Simulation summary

* adsorption of SiH2Cl2 on fluorinated wurtzite ZnO(0001) carrying 5.6 bridging F per square nanometre, coverage 0.92 per nm², reacted: split into SiH2FCl (with F from the surface, unbound) and Cl (on Zn), 1 Si-Cl bond opened: ωB97M-V//r²SCAN+rVV10 (remark: not checked against measurements; the slab has an unscreened polarization field; other products may be lower) ΔE_ads, reactive, from the gas phase (exothermic < 0) -1.93 eV